First-principles data

crystal  space group  system  functional  remark  result
hexagonal gadolinium sesquioxide  P-3m1  +1.6% (11-20) biaxial strain, out-of-plane dimension fixed  PET-OMat-S (machine-learned potential)  -  E_strain 6.370 meV atom⁻¹; average in-plane stress (σxx + σyy)/2 (tensile > 0) 4.214 GPa
tetragonal germanium(IV) selenide  I-42d  -1.5% (110) biaxial strain, out-of-plane dimension fixed  PBEsol  -  E_strain 2.024 meV atom⁻¹; average in-plane stress (σxx + σyy)/2 (tensile > 0) -0.835 GPa
orthorhombic Ni3Co5  Cmmm  [100] axis strained uniaxially by +1.5%  PET-OMat-S (machine-learned potential)  -  E_strain 1.018 meV atom⁻¹; uniaxial stress (tension positive) 2.069 GPa
Cu4O3  I41/amd  -2.4% biaxial strain in the (110) plane, other dimensions held  PBEsol  doubtful  E_strain 14.79 meV atom⁻¹; average in-plane stress (σxx + σyy)/2 (tensile > 0) -8.888 GPa